formula & case & functional & remark & result \\
\hline
amorphous mixed oxide of indium, gallium and zinc in the atomic proportions 1:1:2 & O atom (neighbours Ga at 1.83 Å (which has 3 O), Zn at 2.01 Å (4 O), In at 2.23 Å (6 O), Zn at 2.50 Å (5 O); 2.92 Å from the defect) at an O vacancy (charge +1; the missing O was bonded to 1 Ga and 2 Zn; nearest metals Ga at 1.9 Å, Zn at 2.1 Å, Zn at 2.5 Å, Zn at 3.2 Å and Ga at 3.3 Å) & HSE06 on r2SCAN geometries & a learned potential made the glass; this form is never the stable one in HSE06 & s-like net spin within the atom's PAW radius 0.005 electrons; p contribution to the atom's net spin in its projector augmented-wave (PAW) sphere 0.047 electrons \\
amorphous AlOF & reaction Al* + 3 F* + CH3OH(g) → Al vacancy + AlF2(OCH3)(g) + HF(g) at a top Al atom (originally bonded to 4 F and 2 O), in a rebuilt form of the surface, 1.39 nm² cell & RPBE//r2SCAN+rVV10 & r2SCAN+rVV10 missed its lab check on which materials etch; one site of one small amorphous model & overall ΔE per removed atom 3.56 eV \\